crystal; symmetry; case; method; remark; surface formation energy with respect to the bulk and H₂ molecules [J m-2]
Sn₂GeSi; No. 40; (1 0 0) surface, 8.5-Å-thick slab passivated with hydrogen; SG4; doubtful: it includes the strain energy of another functional's geometry; 0.255
Ge₃Si; No. 11; (1 1 0) surface, 10.1-Å-thick slab passivated with hydrogen; DFT (PBEsol); -; 0.363